NaOsCa2O6 (space group Fm-3m, cubic); r2SCAN; DOS near EF (about ±0.2 eV): 0.327 states/eV per atom; spin polarization near the Fermi level: 91.17 %; largest on-site spin moment: 0.443 μ_B
ZrNbN2 (space group P-6m2, hexagonal), +1% biaxial strain in the (0001) plane; PBE; DOS near EF (about ±0.2 eV): 0.420 states/eV per atom; average vF: 4.141 10⁵ m/s
LiTi3O4 (space group Cmmm, orthorhombic), at 10 GPa; r2SCAN; DOS near EF (about ±0.2 eV): 0.399 states/eV per atom
Lu2AgTl (space group Fm-3m, cubic); PBEsol; DOS near EF (about ±0.2 eV): 0.664 states/eV per atom; average vF: 3.115 10⁵ m/s